DFT results

We ran DFT-r2SCAN on an In_Ga center (4-fold site) in Ga2Al4N3P3 (P3m1) (1-in-8 replacement) and found that its calculated energy separation between the highest filled and lowest empty states is 0.000 eV.
When a (110) slab of Pd3Te (I-4) (14.4 Å thick film) is calculated with r2SCAN+SOC, the electronic DOS in a window of about ±0.2 eV centered on the Fermi energy is 0.412 states/eV per atom.
We ran DFT-HSE06 on a Zn_V center in Y2V2O7 (Fd-3m) (1-in-8 replacement) and found that its net magnetic moment of the simulation cell (spin only) is 5 Bohr magnetons and its maximum local spin moment is 0.866 Bohr magnetons.
When the (100) surface of Mg3Hf2TaN6 (C2/m) (13.3 Å film) is calculated with r2SCAN+SOC, the electronic DOS in a window of about ±0.2 eV centered on the Fermi energy is 0.138 states/eV per atom.
When the (110) surface of La3Cu (P4/mmm) (12.8 Å film) is calculated with DFT (LDA) (remark: doubtful: it includes the strain energy of another functional's geometry), the E_surf is 0.89 J/m2.
We ran r2SCAN-L on a La_Mg^0 center (next to 4 Ca and 4 La) in Ca3Mg4La (P4/mmm) (vs. pure elements, 32 atoms/cell) (remark: doubtful: it includes the strain energy of another functional's geometry) and found that its defect formation energy is 0.45 eV.
When a (010) slab of SrH2PbO2Br2 (Cm) (10.1 Å thick film) is calculated with DFT-PBEsol, the E_vac − E_VBM is 5.59 eV.
We ran optPBE-vdW on a Cu_Ag center in Au5AgGa2 (I4/mcm) (1-in-4 replacement) and found that its electronic DOS in a window of about ±0.4 eV centered on the Fermi energy is 0.264 states/eV per atom.